Simulation summary

According to DFT-r2SCAN, the (101) surface of CaMnFeP2 [I-4m2] (ending in Mn over P and, on the other side, ending in Ca over Fe) has an average surface energy of 1.20 J/m2 and an average of the principal surface stresses (mean of both faces, tension positive) of -0.5 N/m. According to DFT-r2SCAN, the (001) surface of Fe3N [C2221] (ending in 3 Fe over N) has an E_vac − EF of 4.63 eV.